[TM] ScSe₂Y in #164: electronic DOS in a window of about ±0.4 eV centered on the Fermi energy = 0.635 states/eV per atom